Computed values

ZrRhCuSi2 (space group I-4m2), (100) surface, d_slab = 3.7 Å by PBEsol+DMFT => largest screened d-shell local moment in the paramagnetic phase 0.056 Bohr magnetons, largest instantaneous d-electron local moment 1.147 Bohr magnetons, m*/m_band 1.027